DFT results

formula; symmetry; method; result
SnCuSi2O6; No. 15; DFT-r2SCAN; mean distance between the copper site and the 4 closest atoms 1.931 angstrom
Sn; Fm-3m; r2SCAN+SOC; near-Fermi-level density of states (DOS, window half-width ≈ 0.4 eV) 0.511 states/eV per atom
Y5Sb3; No. 193; DFT-PBEsol; cell volume per atom 27 Å³ per atom
TiTaGe2; No. 123; DFT-PBEsol; formation energy from the elements -0.3 eV atom⁻¹
AgInBi2; No. 187; DFT-r2SCAN; "density 9.263 g/cm³; average nearest-neighbor distance ⟨dNN⟩ 2.994 angstrom; a-axis length 4.613 angstrom; lattice parameter c 12.46 angstrom; mean distance between the bismuth site and the 6 closest atoms 3.094 angstrom"
Na2TaNbO6; No. 146; DFT-PBE; "arithmetic mean of the Voigt and Reuss shear moduli 58.20 GPa; polycrystalline Young's modulus (Hill) 149.4 GPa; C11 218.0 GPa; C12 71.68 GPa; C13 65.43 GPa"
WTaC2; No. 123; rSCAN; theoretical band gap 0.0 eV
WMoP2Cl2; P-6m2; DFT-PBEsol; near-Fermi-level density of states (DOS, window half-width ≈ 0.2 eV) 0.687 states/eV per atom
ordered Ge0.2Si0.8; No. 5; DFT-PBEsol; cell volume per atom 20 Å³ per atom
Al3As2Sb; No. 156; PET-OMat-S (machine-learned potential); "C44 30.18 GPa; Poisson's ratio (Voigt–Reuss–Hill average) 0.258; empirical Vickers hardness estimate 5.141 GPa; speed of sound (longitudinal, polycrystalline) 5.241 km s⁻¹; transverse wave speed cT in a polycrystalline solid 2.994 km s⁻¹; Debye temperature ΘD from the average sound velocity 335.7 K"
ScCu2GaO4; No. 12; LDA+U; theoretical band gap 1.8 eV
GaAl3P2As2; No. 160; DFT-PBEsol; hole effective mass (harmonic mean over directions) 0.215 m0